At the optB86b-vdW level, SnSSe on HfSe2 with the Se plane at the interface (Se-Sn-S upward), AbC BcA stacking (sites lettered from the bottom, anions in capitals, strained to a common lattice) (remark: not checked against measurements) shows an out-of-plane potential difference (top minus bottom, in vacuum) of -429.4 mV, an interlayer shear frequency ω_S in the rigid-layer model of 11.8 cm-1 and an interlayer breathing mode frequency in the rigid-layer approximation of 28.1 cm-1.